Computed values

Compound; Case; Functional; Remark; Result
a free-standing (111) film of 5 cation layers cut from cubic P-43m HfO2; with 1 HF taken up on each face per 44 Å² cell; PBEsol on r2SCAN+rVV10 geometries; "not checked against measurements; the film left that phase as it relaxed, and what it became depends on the search; the bare film was held to its symmetry"; average adsorption energy E_ads per HF molecule, referenced to the clean slab (negative if favourable) -2.341 eV
a free-standing (011) film of 8 cation layers cut from polar orthorhombic (Pca21) ZrO2; polar axis c, with 1 × (F⁻ added on the positive face and O replaced by F on the negative face) per 38 Å² cell; r2SCAN+rVV10; "not checked against measurements; rough, as the bare film leaves this phase"; per-pair energy of placing charges on the bare film's surfaces by reaction with HF and elimination of H2O (negative means energetically favourable) -2.103 eV